First-principles data

1. Co6 Ge1 Nb4 Si1 in #164, 1/1 SL: MACE-MPA-0 (machine-learned potential) Debye temperature from elastic constants 462.7 K
2. K2AlRhSeS3 in Cm, 2 + 2 superlattice: PBEsol direction-averaged hole mass mh (harmonic mean) 1.212 m_e